First-principles data

When the elementary step CHCHCH* + * → C$_2$H$_2$* + CH* on Cu(111) is calculated with optB88-vdW//rev-vdW-DF2 (remark: the same calculation in rev-vdW-DF2 missed its lab check), the activation barrier relative to the adsorbed reactant is 1.64 eV.

We ran LAK on r2SCAN geometries on an In atom (neighbours O at 2.05, 2.07, 2.18, 2.19 and 2.32 Å; nearest metal Ga at 3.22 Å; 7.83 Å from the defect) at an O vacancy (charge +1; the missing O was bonded to 1 Ga and 2 Zn; nearest metals Ga at 1.8 Å, Zn at 1.9 Å, Zn at 2.2 Å, Zn at 3.2 Å and Zn at 3.5 Å) in InGaZnO$_4$ in a low-density amorphous state at 5.53 g/cm³ (remark: a learned potential made the glass; this form is never the stable one in HSE06) and found that its N$_s$↑ − N$_s$↓ in the atom's PAW sphere is 0.006 electrons, its p-orbital spin population in the atom's PAW sphere is 0.002 electrons and its d contribution to the atomic spin moment inside the PAW sphere is 0.000 electrons.

When MeSH adsorbed on Co(0001), with a full layer of H in fcc hollows (molecular adsorption, coverage 1.19 nm⁻²) is calculated with vdW-DF2 (remark: not checked against measurements), the adsorbate binding energy E$_b$ (more negative = stronger binding) is -0.27 eV.

We ran PBE0-D3(BJ)/SMD//B3LYP-D4 with no outer waters and a literature proton hydration energy on the aqueous equilibrium [Ga(NH3)2(H2O)4]³⁺ ⇌ [Ga(NH3)2(OH)(H2O)3]²⁺ + H⁺ (remark: the same calculation in ωB97M-V/SMD missed its lab check; the method's mean absolute error on like measurements is 4.1 log units) and found that its acid ionization constant (pK_a) at 25 °C is -0.2.

When an O atom (bonded to 2 In, 1 Ga and 1 Zn at 1.87 to 2.36 Å) in amorphous In-Ga-Zn oxide (In:Ga:Zn = 1:3:2) (defect-free, quenched sample 5) is calculated with LAK on r2SCAN geometries (remark: such values missed their lab check; a learned potential made the glass), the C_Q(¹⁷O) is -2.68 MHz.

We ran GGA-PBEsol on wurtzite Al$_{0.67}$Sc$_{0.33}$N containing 16.7 at.% lanthanum relative to total cations ((0001) film, +2% biaxial strain, one Al$_{24}$Sc$_{16}$La$_8$N$_{48}$ SQS) (remark: the same calculation in r2SCAN+rVV10 missed its lab check) and found that its high-frequency dielectric constant perpendicular to the c axis is 6.42 and its ε$_{zz}$^∞ (z ∥ c) is 6.66.

We ran HSE06 (partly with r2SCAN force constants) + T-matrix and Boltzmann transport on As on Si's site in β-Si3N4 in P63/m (charge +1, no free-carrier scattering, averaged over directions) (remark: the same calculation in r2SCAN missed its lab check on dopants that give free carriers; the defect's scattering is probably a little low; this method makes the pure crystal's conductivity far too high) and found that its lattice thermal conductivity (LTC) with 1 × 10^17 defects/cm^3 at T = 300 K is 204 W m-1 K-1, its κ$_L$ at 300 K with 1 × 10¹⁸ defects/cm³ is 202 W m-1 K-1, its lattice thermal conductivity (LTC) with 1 × 10^19 defects/cm^3 at T = 300 K is 184 W m-1 K-1, its κ$_{latt}$(300 K) at a defect concentration of 1×10²⁰ cm⁻³ is 116 W m-1 K-1 and its κ$_{ph}$ (T = 300 K, n$_{def}$ = 1 × 10²¹ cm⁻³) is 47.0 W m-1 K-1.

When a free-standing (100) film of 6 cation layers cut from monoclinic (P21/c) HfO2 (at +3% biaxial strain, bare) is calculated with r2SCAN+rVV10 (remark: not checked against measurements), the interlayer spacing between cation layers 1 and 2 (numbered from the surface, averaged over both faces) is 2.123 angstrom, the interlayer spacing between cation layers 2 and 3 (numbered from the surface, averaged over both faces) is 2.735 angstrom and the interlayer spacing between cation layers 3 and 4 (numbered from the surface, averaged over both faces) is 2.169 angstrom.

We ran DD-RSH-CAM on Co substituting for B (Co$_\text{B}$) in hexagonal BN (remark: less sure for a partly filled d or f shell; this method missed its lab check) and found that its donor level (+/0) above E$_v$ is 1.20 eV, its donor level (+/0) below E$_c$ is 5.53 eV, its acceptor level (0/−) above E$_v$ is 3.21 eV and its acceptor level (0/−) below E$_c$ is 3.52 eV.

When a substitutional I impurity (I$_\text{C}$) in cubic diamond (C) (net charge +1 e) is calculated with GGA-PBEsol (remark: from a small supercell, whose images affect the defect strongly), the I–C distance to the 3 nearest C neighbors is 1.93 angstrom and the interatomic distance r(I–C) to the 4th closest C atom is 1.97 angstrom.

When vanadium (V, which isn't a vacancy) on Si's site in Si2ON2 in Cmc21 is calculated with r²SCAN, the QTAIM charge of the V atom with the defect in the +1 charge state is 2.14 e, the QTAIM charge of the V atom with the defect in the 0 charge state is 2.00 e, the QTAIM charge of the V atom with the defect in the -1 charge state is 1.78 e and the QTAIM charge of the V atom with the defect in the -2 charge state is 1.48 e.

We ran PBE0-D3(BJ)//ωB97X-D3(BJ) on the gas-phase dissociative ionization e⁻ + RuCpEt(CO) → RuCp(CO) + C2H5⁺ + 2 e⁻ (remark: not checked against measurements) and found that its 0 K thermochemical threshold energy is 11.08 eV.

We ran optB88-vdW//rev-vdW-DF2 on cyclo[CH2CH2CH2CH2CH2CH2] adsorbed on Ru(10-15) (remark: the same calculation in rev-vdW-DF2 missed its lab check on binding energies) and found that its adsorption free energy in the harmonic approximation at 200 °C and 10 Pa is 0.21 eV, its adsorption free energy in the harmonic approximation at 300 °C and 10 Pa is 0.45 eV and its adsorption free energy in the harmonic approximation at 400 °C and 10 Pa is 0.67 eV.

We ran transition-state theory on r2SCAN-D4//PBE0-D3(BJ) on the gas-phase reaction Ti(NMe2)(OMe)3 → TiH(OMe)3 + MeN=CH2 (remark: not checked against measurements; the saddle lies below the separated products) and found that its lg(k∞/s⁻¹) at T = 200 °C is -8.4, its lg(k∞/s⁻¹) at T = 300 °C is -4.7 and its lg(k∞/s⁻¹) at T = 400 °C is -2.0.

We ran r2SCAN ΔSCF on r2SCAN+rVV10 geometries on an O atom (in C2H8NOSi; bonded to H and Si; accepting an H bond from O, donating an H bond to O) of the adsorbed product of the step O-SiH(NMe2)2* + H2O → O-SiH(NMe2)(OH)* + HNMe2 (earlier: SiH(NMe2)3 binds at O-H and loses NMe2 as HNMe2) on non-crystalline SiO$_2$ carrying 4.1 OH per nm² of surface (coverage 0.69 × 10¹⁴ cm⁻²) (remark: its lab check passed, but had no case like this; one small patch, and a learned potential made the glass; the surface is metastable, as it has a lower form; the product may have lower forms) and found that its O 1s BE (vs. E$_{vac}$ of the adsorbate-free surface, one-point calibration to experiment) is 538.06 eV, its ΔBE(O 1s) vs. the substrate peak is -0.14 eV, its initial-state contribution to the O 1s core-level shift relative to the substrate peak is -0.43 eV and its ΔBE_final(O 1s) vs. substrate peak is 0.29 eV.

When an O atom (bonded to 1 Ga and 2 Zn; 3.21 Å from the defect) at interstitial H (charge -1; as H on metal; nearest metals Zn at 1.7 Å, Zn at 1.9 Å, Ga at 2.4 Å, Ga at 3.2 Å and Zn at 3.3 Å) in amorphous ternary oxide containing gallium and zinc in a mole ratio of 1 to 1 is calculated with LAK on r2SCAN geometries (remark: such values missed their lab check; a learned potential made the glass; usually not the lowest form at this charge), the C_Q(¹⁷O) is 4.67 MHz.

When disorder due to antisite defects in tetragonal Re$_2$Al in I4/mmm (LRO parameter 0.74, ordered = 1, random = 0) is calculated with GGA-PBEsol (remark: a cell changed shape, which a film might not allow), the root-mean-square displacement of atoms from their ideal lattice positions is 0.08 angstrom and the largest principal strain against the perfect crystal at equal volume (in any cell, uncertain by up to 2 points) is 3.4 %.

When a C atom (in C5H6F3O2; bonded to 3 F and C) of reacted trifluoroacetylacetone (enol) (turned into C5H6F3O2 (with H from the slab, on Si)) on 2×1-reconstructed Si(100) slab with both atoms of every dimer singly H-terminated (coverage 0.85 × 10¹⁴ cm⁻²) is calculated with PBEsol ΔSCF on r2SCAN+rVV10 geometries (remark: its lab check passed, but had no case like this; other products may be lower), the C 1s BE (vs. E$_{vac}$ of the adsorbate-free surface, one-point calibration to experiment) is 296.44 eV.

When indium-doped Hf$_{0.5}$Zr$_{0.5}$O$_2$, monoclinic P21/c polymorph, 12.5% cation-site substitution, 3.12% of O sites vacant as compensation (zero stress, one Hf$_{14}$Zr$_{14}$In$_4$O$_{62}$ special quasirandom structure (SQS)) is calculated with r2SCAN+rVV10 (remark: not checked against measurements), the E − E_Pca2_1 is -30.8 meV per formula unit.

When the gas-phase ion-pair formation e⁻ + GeMe2(tBu) → GeMe2⁻ + tBu⁺ + e⁻ is calculated with B2GP-PLYP-D3(BJ)//ωB97X-D3(BJ) (remark: not checked against measurements), the 0 K thermochemical threshold energy is 7.98 eV.

We ran ωB97X-D3(BJ) on the AlH(CH$_3$)$_2$ + NH$_2$ → Al(CH$_3$)$_2$ + NH$_3$ TS (abstraction, gas phase) (on the doublet potential energy surface) and found that its imaginary frequency magnitude is 1301 cm⁻¹, its length of the additional Al-N bond between the two reactants is 1.94 angstrom, its Al-N MBO (additional reactant–reactant bond) is 0.57, its Hirshfeld fragment charge (first reactant) is 0.00 e and its sum of atomic spin populations over the first reactant is 0.67.

We ran r2SCAN-D4//ωB97X-D3(BJ) on the gas-phase dissociative ionization e⁻ + HfF4(OMe2) → HfF3(OMe2)⁺ + F + 2 e⁻ (remark: not checked against measurements) and found that its 0 K thermochemical threshold energy is 12.62 eV.

When orthorhombic SrSnO3 in Pnma is calculated with GGA-PBEsol, the static dielectric constant (at 0 K) is 17.1.

When a free-standing [100] nanowire (d = 1.21 nm) of cubic NiSi$_2$ in Fm-3m (48 atoms/cell, cell formula Ni$_{16}$Si$_{32}$, 300 K, I ∥ wire axis) is calculated with r²SCAN (remark: not checked against measurements; very sensitive to the Fermi level), the Sharvin conductance at a Fermi-level offset of -0.2 eV is 10.8 G₀, the Sharvin conductance at a Fermi-level offset of -0.1 eV is 8.80 G₀, the Sharvin conductance at a Fermi-level offset of +0.1 eV is 5.55 G₀ and the Sharvin conductance at a Fermi-level offset of +0.2 eV is 5.06 G₀.